Within PET-OMat-S (machine-learned potential), the (001) face of cubic PbTe₂ in Pa3̄ (15.3 Å film) is found to have a surface energy of 0.13 J/m².

Within HSEsol, the (001) face of orthorhombic SnZnCa in Pnma (15.9 Å film) (remark: doubtful: it includes the strain energy of another functional's geometry) is found to have a surface energy of 0.93 J/m².

The (110) face of tetragonal Ir₃Hf₂Mg in P4/mmm (6.7 Å film) was studied in DFT-PBEsol, where its surface energy equals 2.03 J/m².

The (001) face of tetragonal MnTiSb in P4/nmm (6.0 Å film) was studied in DFT-r2SCAN, where its surface energy equals 0.63 J/m².

The (110) face of tetragonal Ga₅FeRu₄ in P4/mmm (8.4 Å film) was studied in DFT-PBEsol, where its surface energy equals 1.83 J/m².

Within SevenNet-0 (machine-learned potential), the (110) face of tetragonal YCa₄Se₅ in I4/m (13.0 Å film) is found to have a surface energy of 0.41 J/m².

The (100) face of tetragonal SnInCu₂Pd₂ in I4mm (5.6 Å film) was studied in vdW-DF2 (remark: doubtful: it includes the strain energy of another functional's geometry), where its surface energy equals 0.67 J/m².

Within DFT-r2SCAN, the (112̄0) face of rhombohedral Cd₃Mg₂Se₃Te₂ in R3m (8.8 Å film) is found to have a surface energy of 0.33 J/m².